DFT results

| formula | space group | case | method | theoretical band gap [eV] |
|---|---|---|---|---|
| tetragonal HfTiNbSn | P4mm, no. 99 | +1.6% biaxial strain parallel to (001), zero out-of-plane strain | r2SCAN+SOC | 0.0 |
| monoclinic FeCo2Pt5Ni2 | P2/m, no. 10 | - | HSE06 hybrid DFT | 0.0 |
| Fe3Pt2Pd | P4/mmm | spins parallel | HSE06 hybrid DFT | 0.0 |
| cubic CoAgAl2 | Fm-3m, no. 225 | - | r2SCAN meta-GGA | 0.0 |